DFT results

* iron (Fm-3m, #225): RPBE (remark: doubtful) bulk modulus 268 GPa [experiment: Fe (Im-3m): bulk modulus 168 GPa (293 K)]
* rock-salt zirconium monoarsenide, +1.5% biaxial strain in the (001) plane: PET-OMAD-S (machine-learned potential) energy relative to the unstrained cell 8.391 meV/atom, mean in-plane stress, positive in tension 4.361 GPa
* ordered SnS0.75Se1.25 (Cm, #8), +2% biaxial strain in the (100) plane: PBE+D3(BJ) volume 25 Å³ per atom
* Pb2In2O5 (Ima2, #46): PBEsol+D3(BJ) volume 16 Å³ per atom